Simulation summary

PBEsol gives the θ-alumina(100) surface (11.5 Å slab) an ionization potential (IP) of 7.0 eV.
HSE06@PBE gives the monoclinic hafnium oxide(001) surface (space group P2_1/c) (10.5 Å slab) an ionization potential (IP) of 8.4 eV.